Simulation summary

formula  space group  system  theory  ΔE_sub [eV]
AuSn4Sb3  Pmn2_1  lithium-for-tin substitution (site 1 of 3), sublattice concentration 1/16  DFT (PBEsol)  -0.62